Simulation summary

LAK predicts that trigonal Ag2 Al1 Lu3 (space group P-3m1) (remark: doubtful: it includes the strain energy of another functional's geometry) has a heat of formation of -0.25 eV/atom.
r²SCAN gives V3Cu (space group Cmmm) (at 20 GPa) an atomic volume of 11.7 Å³ per atom.
DD-RSH-CAM predicts that LiBeN (space group P63/mmc) has a computed minimum direct energy gap of 5.877 eV.
r²SCAN predicts that tetragonal Al1 Rh4 Zn3 (space group I4/mmm) (remark: without LO-TO splitting) has a highest-frequency Γ mode without LO–TO splitting of 313 cm^-1.